- Zr5Ge4 in P21/c, #14, partner: Cu(001), face: (1 0 0): a learned potential, on a structure that it relaxed and DFT didn't work of adhesion to Cu(001) from a machine-learning potential (structure relaxed with the potential, not with DFT) 3.17 J/m^2, Wad/W_coh with Cu(001) (MLIP energies and geometry, not DFT-relaxed) 0.84, interface energy with Cu(001) from a machine-learned potential (structure relaxed with that potential, not DFT) 0.48 J/m^2